First-principles data

| Compound | Symmetry | System | Functional | Remark | Result |
|---|---|---|---|---|---|
| low quartz (silica) | - | fluorine-for-oxygen substitution (F_{O}), spin-polarized, total moment 1 μB at charge state 0 and 0 μB at charge state -1, not the lowest-energy structure but a metastable one at charge state 0 | DD-r2SCAN | one charge is never the lowest (negative U); it has rearranged away from the named sites; one vibration describes it poorly; such values missed their lab check | Huang Rhys factor (charge 0, from the geometry of charge -1) 120; effective phonon energy (charge 0, along the 0/-1 configuration coordinate) 24 meV; Huang Rhys factor (charge -1, from the geometry of charge 0) 85; effective phonon energy (charge -1, along the 0/-1 configuration coordinate) 34 meV; emission width at 0 K (electron capture at charge 0) 0.52 eV; emission width at 0 K (hole capture at charge -1) 0.68 eV |
| monoclinic HfO2 | P21/c | interstitial Cu, net spin 1 μB at charge +2 and 0 μB at charge +1 | DFT-r2SCAN | one vibration describes it poorly; such values missed their lab check | Huang Rhys factor (charge +2, from the geometry of charge +1) 71; effective phonon energy (charge +2, along the +2/+1 configuration coordinate) 21 meV; Huang Rhys factor (charge +1, from the geometry of charge +2) 67; effective phonon energy (charge +1, along the +2/+1 configuration coordinate) 17 meV; emission width at 0 K (electron capture at charge +2) 0.39 eV |